Calculated properties

HfCo2Cu (P3m1) by DFT-PBEsol -> formation energy 0.3 eV per atom
orthorhombic cobalt silver silicide (CoAgSi<sub>2</sub>) (Pmn2<sub>1</sub>, orthorhombic) by MACE-MPA-0 (machine-learned potential) -> formation energy 0.0 eV per atom